r2SCAN+U gives KNiAsO₄ (space group R3̄, no. 148) a quadrupole coupling size (Ni) of 0.271 MHz, a highest NQR line (Ni) of 0.136 MHz, a field gradient Vzz (As) of -6.02 ×10²¹ V/m², a field gradient's asymmetry (As) of 0.00, a quadrupole coupling size (As) of 45.3 MHz and a highest NQR line (As) of 22.6 MHz.

r2SCAN meta-GGA gives Y₃Fe₈Co (space group R3̄m, no. 166) a resistivity times mean free path along worst axis of 35.9 ×10⁻¹⁶ Ω m² and a spin polarisation of current of 37 %.